second intermediate in the aqueous cleavage of the Si-O bond of Si(OSiH3)F2-OSiH3 (a cluster model of SiO2) by water (helped by H2PO4⁻), 3 further explicit waters, etchant at 1 mol/L, associative path; at this point: adduct
functional: B3LYP-D4/C-PCM
Si–O(leaving group) distance: 1.655 angstrom

the second intermediate in the aqueous cleavage of the Si-O bond of Si(OH)3-OSi(OH)3 (a cluster model of SiO2) by water (helped by acetic acid), 3 further explicit waters, etchant at 1 mol/L, associative path; at this point: adduct
functional: B3LYP-D4/C-PCM
Si–O(leaving group) distance: 2.006 angstrom

the first transition state in the aqueous cleavage of the Si-O bond of Si(OH)F2-OSiH3 (a cluster model of SiO2) by NH2O⁻, 3 further explicit waters, etchant at 1 mol/L, associative path; at this point: Si-O forms and 2 H transfers
functional: B3LYP-D4/C-PCM
Si–O(leaving group) distance: 1.665 angstrom
unsigned wavenumber of the imaginary mode: 604 cm⁻¹
incipient Si–O bond length: 1.973 angstrom
angle between the forming bond and the leaving-group bond: 87 °

reactant-complex minimum on the gas-phase potential energy surface for Si(CH3)3(OCH3) + Si(OH)(OSiH3)3 → Si(CH3)3(OSi(OSiH3)3) + CH3OH, singlet; second reactant: a molecular model of a lone silanol; surface modeled: silica
functional: ωB97X-D3(BJ)
length of the Si–O bond that is cleaved in the reaction: 1.68 angstrom
Si-O MBO (bond broken on reaction): 0.98
length of the H–O bond that is cleaved in the reaction: 0.98 angstrom
H-O MBO (bond broken on reaction): 0.90
Si-O bond distance (bond that forms during the reaction): 3.79 angstrom
Mayer bond order of the Si–O bond formed in the reaction: 0.00